gaseous TiEt4 (name: tetraethyltitanium) was studied in r2SCAN-D4//ωB97X-D3(BJ) (remark: not checked against measurements), where its vertical ionisation energy (VIE) equals 8.10 eV, its adiabatic ionization energy (rearranged cation) equals 7.22 eV, its EA_v equals 0.10 eV, its adiabatic electron affinity E<sub>ea</sub> equals 0.40 eV and its first VDE of the corresponding monoanion equals 0.64 eV.
Within RPBE//r2SCAN+rVV10, the reaction H* + H* → H2(g) (recombinative desorption) at two bonded surface atoms (Al-H and As-H) on otherwise clean GaAs(110) (1.35 nm² cell) (remark: r2SCAN+rVV10 missed its lab check on barriers; a higher saddle may lie on the way) is found to have an activation energy E<sub>a</sub> of 1.13 eV and a ΔE‡_rev (adsorbed products) of 1.07 eV.
The reaction O-H* + O-BH2* → (O)2BH* + H2 (later ligand exchange; following O-H* + BH3 → O-BH2* + H2; the grafted B is bonded to one O and one OH of the surface) on OH-covered a-SiO<sub>2</sub> with 4.1 OH sites per nm² (simulation box cross-sectional area: 1.45 nm2) was studied in r2SCAN+rVV10 (remark: one patch of a glass that a learned potential made; charges from the smooth valence density), where its Bader charge on the reacting O atom in the transition state equals -1.51 e and its Bader charge on the reacting B atom in the transition state equals 2.14 e.
GaN(10-10) (initially clean) + 4.1 HBr(ads) per nm² (periodic surface cell, 0.99 nm² in area) was studied in r2SCAN+rVV10 (remark: from a provisional projection), where its ICOHP(H-N), mean for added H bonded to 1 N equals -8.60 eV and its mean hydrogen–nitrogen bond order (ICOBI) for added hydrogen bound to 1 N equals 0.83.
Within RPBE, Co on the Si site at the (101) twin boundary in MnP-type NiSi (Γ = 1/1.01 atoms/nm²) (remark: not checked against measurements; the fracture surfaces are metastable) is found to have a Rice-Wang ΔW<sub>sep</sub> per solute, no solute migration to a better surface site after cleavage (< 0 embrittling) of -0.33 eV.
A C atom (in C7H12NOZr; bonded to H, 2 C and Zr; one of 5 alike) of the adsorbed product of the step O-Zr(C5H5)(NMe2)2* + H2O → O-Zr(C5H5)(NMe2)(OH)* + HNMe2 (earlier: ZrCp(NMe2)3 binds at O-H and loses NMe2 as HNMe2) on a-InGaZnO<sub>4</sub> functionalized with OH at 6.9 groups/nm² (surface coverage 0.86 nm⁻²) was studied in HSE06 ΔSCF on r2SCAN+rVV10 geometries (remark: not checked against measurements; one small patch, and a learned potential made the glass; the surface is metastable, as it has a lower form; the product may have lower forms), where its C 1s core-level shift (CLS) vs. C bonded to H, 2 C and Zr in gas-phase ZrCp(NMe2)3 equals -0.67 eV.
Within r2SCAN+rVV10, the band of the bend of OH bonded to two Hf (the highest in wavenumber of 4 such; one mode per cell) at the reacting site after the step O-H* + RuCp2 → O-Ru(C5H5)* + CpH on hydroxylated monoclinic HfO2(-111), with 2.3 terminal OH and 2.3 bridging OH per nm² (1.3 nm² cell) (remark: not checked against measurements; the product may have lower forms) is found to have an I<sub>IR</sub> per cell (E ⊥ surface) of 0.4 km/mol.
Within RPBE//rev-vdW-DF2, the reaction Al(CH3)2F* → Al(CH3)2* + F* on Al-terminated D023-ZrAl3(110) (remark: this method puts whole depositions too far uphill) is found to have a Δ<sub>r</sub>E for separately adsorbed species of 0.24 eV.
Silver incorporated on the gallium sublattice in beta-Ga<sub>2</sub>O<sub>3</sub> (charge +1, spin 1/2, on the Ga site with 6 O at a mean 2.00 Å, about C1 symmetry, nucleus: Ga with 6 O at 1.91 to 2.13 Å, 1.95 Å from the atom with the most spin) was studied in DD-PBE0 on HSE06 geometries (remark: the isotropic part lacks core polarization), where its ⁶⁹Ga isotropic hyperfine coupling equals -44.7 MHz and its b(⁶⁹Ga) (axial hf term, A∥ = a + 2b) equals 0.66 MHz.
Within r2SCAN+rVV10//rev-vdW-DF2, CH<sub>3</sub>OH* → CH<sub>3</sub>O* + H* on Ru(10-15) with 1.2 chd per nm² (1.69 nm² cell, chd: 1,3-cyclohexadiene) (remark: the same calculation in rev-vdW-DF2 missed its lab check on clean surfaces' barriers; any barrier to entering the layer is left out) is found to have an E<sub>TS</sub> − E(gas-phase reactant) of -0.36 eV.
Tc on Ge's site in rutile GeO2 (P42/mnm) (charge -1, spin 1, about D2h symmetry, nucleus: O with 2 Ge at 1.83 to 1.85 Å and 1 Tc at 2.01 Å, 2.01 Å from the atom with the most spin, mean of 4 alike) was studied in HSE06, where its isotropic ¹⁷O hyperfine constant A<sub>iso</sub> equals -0.38 MHz, its ¹⁷O dipolar hyperfine coupling T (A∥ = a<sub>iso</sub> + 2T) equals -4.08 MHz, its ¹⁷O quadrupole coupling constant equals 6.57 MHz, its asymmetry parameter of the electric-field-gradient (EFG) tensor equals 0.82, its ∫(ρ↑ − ρ↓) dV over the atom's Voronoi cell equals 0.052 electrons and its site-projected net spin of p character (PAW sphere) equals 0.029 electrons.
Within r2SCAN+rVV10, a neutral B atom on Al's site in bare AlN(000-1)-2×2 surface with Al adatoms (slab model with a 1.00 nm² lateral cell) is found to have a Bader charge of the B atom (in an adatom's place) of 2.14 e, a Bader atomic charge of B in layer 2 of 2.15 e, a Bader charge of the B atom in the fourth atomic layer of 2.19 e and a Bader charge of B in the sixth atomic layer of 2.18 e.
Al-site Ru at the Σ11 (113) symmetric grain boundary ([1-10] tilt axis) of L12-type Al<sub>3</sub>Sc (Γ = 1/1.11 atoms/nm²) was studied in RPBE (remark: not checked against measurements), where its Rice-Wang ΔW<sub>sep</sub> per solute, no solute migration to a better surface site after cleavage (< 0 embrittling) equals 0.17 eV.
anatase-phase TiO<sub>2</sub> in which 1 Dy and 1 Ta replace Ti atoms in a cell of 16 formula units (lowest-energy configuration found, zero stress, space group P1, axes of the ideal anatase cell with a ≤ b) was studied in LDA (remark: the same calculation in r2SCAN+rVV10 missed its lab check; the cell is polar, so this may be a frozen ferroelectric's response), where its frequency of the soft mode polarized along a equals 35 cm^-1, its frequency of the soft mode polarized along b equals 247 cm^-1, its frequency of the soft mode polarized along c equals 320 cm^-1, its soft-mode share of the a-axis lattice permittivity equals 0.26, its ratio of the soft-mode dielectric strength to the ionic permittivity along b equals 0.46 and its soft-mode dielectric strength normalised to the sum over all polar phonons (E ∥ c) equals 0.26.
Within r²SCAN, an O atom (bonded to 1 In and 2 Ga; 3.84 Å from the defect) at an O vacancy (charge +2; the missing O was bonded to 2 In and 1 Ga; nearest metals Ga at 2.6 Å, In at 2.6 Å, In at 2.8 Å, In at 3.2 Å and In at 3.4 Å) in amorphous indium gallium oxide with an atomic In:Ga ratio of 2:1 (remark: not checked against measurements; a learned potential made the glass; includes a lasting rearrangement of the glass; without the cell's charged background, about 0.2 eV higher per unit of positive charge; with the core hole its sign may differ) is found to have a ΔE<sub>B</sub>(O 1s, initial state) with respect to the pristine-film O average of -0.12 eV and an initial-state ΔBE(O 1s) vs. the same atom without the defect of 0.23 eV.
the reaction HCOOH* → HCO* + OH* on Mo(110) precovered with 1.8 CH2CHCHCH2 per nm² (1.12 nm² cell) was studied in harmonic transition-state theory on rev-vdW-DF2 (remark: this method missed its lab check on clean surfaces' barriers; the layer has a lower arrangement that the search missed), where its decadic logarithm of the forward rate coefficient in s⁻¹ at 200 °C equals 11.6, its decadic logarithm of the forward rate coefficient in s⁻¹ at 300 °C equals 11.9, its decadic logarithm of the forward rate coefficient in s⁻¹ at 400 °C equals 12.2 and its log10 of the backward rate constant in site⁻¹ s⁻¹ at 300 °C and unit coverages equals -2.1.
the aqueous conversion of [Ga(C5H8NO2)(H2O)4]²⁺ (octahedral, singlet, ligand bound by 1 amine N and 1 carboxyl O) to [Ga(C5H9NO2)(OH)(H2O)4]²⁺ (octahedral, singlet, ligand bound by 1 carboxyl O, protonated at amine N) (balanced by liquid water; ligand, in any protonation state: L-prolinate) was studied in PBE0-D3(BJ)/SMD//B3LYP-D4 with no outer waters (remark: not checked against measurements), where its standard Gibbs energy change (ΔG°, 25 °C) equals 2.5 kJ/mol.
gaseous Sc(OEt)3⁻ (doublet, anion of: triethoxoscandium) was studied in ωB97X-D3(BJ), where its Sc–O interatomic distance (central atom to ligand) equals 1.932 Å and its oxygen–scandium–oxygen angle equals 109 degrees.
Sodium incorporated on the aluminum sublattice in Ga<sub>7</sub>AlAs<sub>8</sub> (F-43m) (ordered alloy) was studied in HSE06 (remark: a further charge may be stable), where its most positive thermodynamically stable charge state equals 0.00 e and its lowest value of q among the stable charge states equals -2 e.
the aqueous conversion of [Ru(C4H3O6)(OH)(H2O)2] (octahedral, triplet, ligand bound by 1 alcohol O and 2 carboxyl O, protonated at alcohol O) to [Ru(C4H4O6)(OH)2(H2O)2] (octahedral, singlet, ligand bound by 1 alcohol O and 1 carboxyl O, protonated at alcohol O and carboxyl O) (balanced by liquid water; ligand, in any protonation state: L-tartrate) was studied in ωB97M-V/SMD//B3LYP-D4 with no outer waters (remark: not checked against measurements), where its standard Gibbs energy change (ΔG°, 25 °C) equals 16.2 kJ/mol.
Within r²SCAN, diffusion of Mg along the Cu(111)–α-Al<sub>2</sub>O<sub>3</sub>(0001) coincidence boundary, Al<sub>2</sub>O<sub>3</sub> being Al-terminated (13:4 surface unit cells, twist angle 13.9°, in-plane strain in Al<sub>2</sub>O<sub>3</sub> of -4.2% and -4.2%) (remark: this method missed its lab check; an idealized interface; metastable, as the host can rebuild around the defect; the cell's two interfaces act on each other across the thin layer) is found to have an E<sub>m</sub> of the substitutional Mg–Cu vacancy pair along [-101] of 1.62 eV, an E<sub>m</sub> of the substitutional Mg–Cu vacancy pair along [1-21] of 1.62 eV, an E<sub>m</sub>(Mg_i) along [-101], interstitial or interstitialcy of 1.31 eV and an E<sub>m</sub>(Mg_i) along [1-21], interstitial or interstitialcy of 1.31 eV.
Within RPBE on r2SCAN geometries, Ta<sub>i</sub> migration in MoC (P-6m2) (remark: not checked against measurements) is found to have an energy of the true interstitial relative to the lowest-energy configuration, in which it occupies a host site of 1.25 eV.
Within LC-ωPBE-D3(BJ)/SMD//B3LYP-D4, the Si–N bond-breaking reaction between OH⁻ and a cluster mimicking silicon nitride (Si(NH<sub>2</sub>)<sub>3</sub>-NH<sub>2</sub>) under aqueous conditions (associative path, 1 extra explicit water, 1 M etchant) (remark: this method missed its lab check; a structure keeps a stray imaginary mode; with so few waters the separated reactants lie too high, so the etchant seems too reactive) is found to have a relative Gibbs energy of the pre-reactive complex (25 °C, separated reactants as zero) of 23.4 kJ/mol.
Within HSE06 on r2SCAN+rVV10 geometries, wurtzite Zn0.67Mg0.33O with Li on 8.33% of the cation sites and compensating vacancies on 4.17% of the O sites (stress-free, one quasi-random Zn28Mg16Li4O46 cell) (remark: this method missed its lab check) is found to have a computed band gap (counting any defect levels) of 3.26 eV.
Within LAK on r2SCAN geometries, a Zn atom (bonded to 4 O; 2.96 Å from the defect) at interstitial H (charge -1; as H on metal; nearest metals Ga at 1.6 Å, In at 1.9 Å, Zn at 2.7 Å, Zn at 3.0 Å and Ga at 3.2 Å) in a-InGaZnO (In:Ga:Zn = 2:1:3) (remark: such values missed their lab check; a learned potential made the glass; usually not the lowest form at this charge; the sign means little, as η is near 1) is found to have a ⁶⁷Zn quadrupolar coupling constant C_Q of 10.5 MHz.
Within BEEF-vdW on rev-vdW-DF2 geometries, an ordered monolayer of the carboxylic acid C13H10O2 (R-COOH → RCOO* + ½ H2, R = biphenyl-4-yl) on bare RuAl(110) (3.99 molecules per nm², 2 per cell) (remark: not checked against measurements; r2SCAN+rVV10's magnetism here may be an artefact) is found to have an energy change per molecule on reaction of the gas with the uncoated surface (negative if energy is released) of -1.65 eV and a Φ<sub>bare</sub> of 4.91 eV.
Within RPBE on r2SCAN geometries, vacancy-assisted tin migration in Zr (P6<sub>3</sub>/mmc) (Zr-site substitutional–vacancy pair, vacancy also on the Zr site) (remark: the same calculation in r2SCAN missed its lab check on differences between solutes) is found to have an intrinsic diffusion activation energy (equilibrium vacancies) of 2.79 eV and a Q at fixed vacancy concentration of 0.74 eV.
the reaction CH3CH2CH* → CH3CH2C* + H* on Rh(100) was studied in harmonic transition-state theory on rev-vdW-DF2 (remark: this method missed its lab check on barriers), where its decadic logarithm of the forward rate coefficient in s⁻¹ at 200 °C equals 12.9, its decadic logarithm of the forward rate coefficient in s⁻¹ at 300 °C equals 12.9, its decadic logarithm of the forward rate coefficient in s⁻¹ at 400 °C equals 12.9 and its log10 of the backward rate constant in site⁻¹ s⁻¹ at 300 °C and unit coverages equals 5.3.
An O atom (neighbours Ga at 1.86 Å (which has 5 O), Ga at 1.87 Å (5 O), Ga at 1.94 Å (5 O); 2.64 Å from the defect) at an O vacancy (charge 0; the missing O was bonded to 1 In, 1 Ga and 1 Zn; nearest metals In at 2.3 Å, Zn at 2.3 Å, Ga at 2.6 Å, Ga at 2.6 Å and Zn at 3.2 Å) in amorphous In-Ga-Zn oxide (In:Ga:Zn = 1:4:1) was studied in r2SCAN with a full core hole (remark: such values missed their lab check; a learned potential made the glass; it may ionize in a larger cell; includes a lasting rearrangement of the glass), where its O K-edge absorption onset shift relative to the same atom without the defect equals -0.29 eV and its O K-edge absorption centroid shift relative to the same atom without the defect equals 0.30 eV.
Within r2SCAN ΔSCF on r2SCAN+rVV10 geometries, a surface Y atom (bonded to 5 O, and to Cl of the adsorbate; 1.2 Å below the adsorbate-free surface's top heavy atom) beside reacted HfCl4 (split into Cl3Hf (on O and Y) and Cl (on Y)) on hydroxylated bixbyite Y<sub>2</sub>O<sub>3</sub>(111) substrate with 3.1 × 10¹⁴ bridging OH groups/cm² (surface coverage 0.52 nm⁻²) (remark: its lab check passed, but had no case like this; its calibration, in a metal, may not carry over; other products may be lower; less sure for a transition metal in a compound) is found to have an Y 3d5/2 core-level binding energy (CLBE, from the surface's pre-adsorption vacuum level, aligned to one measured peak) of 160.06 eV.
Within HISS + one-dimensional multiphonon theory with HSE06 coupling, carbon incorporated on the oxygen sublattice in monoclinic ZrO<sub>2</sub> (P2<sub>1</sub>/c) (on O bonded to 4 Zr at 2.21 Å on average, magnetization 0 μB per cell at charge 0 and 1 μB per cell at charge -1, not the lowest-energy form at charge 0) (remark: one charge is never the lowest (negative U); a lower electronic state was found; the carrier changes its orbital on the way; one vibration describes it poorly; from an extrapolated curve; such values missed their lab check badly, and real capture can be far faster) is found to have an electron capture cross section by direct multiphonon emission at room temperature for the defect in charge state 0 of 4.2e-17 cm².
Boron on a lattice site neighboring iron in an interstitial position in Si (M<sub>tot</sub> = 4 μ_B at q = +1, M<sub>tot</sub> = 3 μ_B at q = 0) was studied in HSE06 (remark: the carrier changes its orbital on the way; from an extrapolated curve; such barriers missed their lab check, and real ones can be far lower), where its classical activation energy for electron capture at charge +1, from the CC diagram equals 2.33 eV and its E<sub>b</sub>,p (classical, CC diagram, q = 0 before capture) equals 0.00 eV.